First-principles data

Q: What does optB88-vdW give for mercury on the indium site (HgIn) (site 1 of 2) in PtPd12In3 [P4/mmm] (1 out of 6) (remark: doubtful: it includes the strain energy of another functional's geometry)?
A: The substitution energy E_sub is 0.13 eV.

Task: estimate the DFT-r2SCAN result for a neutral silicon vacancy defect (VSi) in Y3Si [Pnma] (32-atom supercell, Y-rich conditions).
Answer: ΔE_f 0.76 eV

Task: estimate the SevenNet-0 (machine-learned potential) result for Ga substituting for Zn in Ba2PtCuZn6 [R-3m] (1 in 18).
Answer: substitution energy E_sub -0.33 eV

Q: What does DFT-HSE06 give for a neutral calcium antisite on the palladium site (CaPd) in Ca3Pd2As4 [C2/m] (relative to the pure elements, supercell of 36 atoms) (remark: doubtful: it includes the strain energy of another functional's geometry)?
A: The ΔE_f is 1.00 eV.

Q: What does DFT-HSE06 give for the (100) surface plane of TaNbMo2 [Cmm2] (9.5-Å-thick slab) (remark: doubtful: it includes the strain energy of another functional's geometry)?
A: The surface energy is 3.32 J/m2.

Q: What does vdW-DF-C09 give for nickel on the cadmium site (NiCd) in CdTe (1 out of 16)?
A: The total magnetic moment per cell is 2 μ_B and the maximum local spin moment is 1.110 μ_B.

Q: What does DFT-PBEsol give for FrCsMn2Br6 [P-6m2] (remark: not the ground state)?
A: The average electron effective mass is 1.35 mₑ.

Task: estimate the PET-MAD-S 1.6 (machine-learned potential) result for Ag2SbS3 [Imm2].
Answer: lowest Γ-point phonon frequency excluding acoustic modes (imaginary reported as negative) 39.79 cm^-1

Q: What does DFT-r2SCAN give for the (110) surface plane of chalcopyrite InGaSb2 (8.9-Å-thick slab)?
A: The surface energy is 0.49 J/m2.

Q: What does DFT-r2SCAN give for a neutral vanadium antisite on the silicon site in V6AuSi [Pm-3] (32 atoms per supercell)?
A: The near-Fermi-level density of states (DOS, window half-width ≈ 0.4 eV) is 1.048 states/eV per atom, the spin polarization ratio near the Fermi energy is -0.23 %, the total magnetic moment per cell is 9.412 μ_B and the maximum local spin moment is 0.616 μ_B.

Task: estimate the MACE-MPA-0 (machine-learned potential) result for Mg2Sc6O [Fm-3m].
Answer: lowest Γ-point phonon frequency excluding acoustic modes (imaginary reported as negative) 73.73 cm^-1

Q: What does DFT-PBEsol give for Zr4In2N [I41/amd]?
A: The ΔE_f is -0.82 eV atom⁻¹.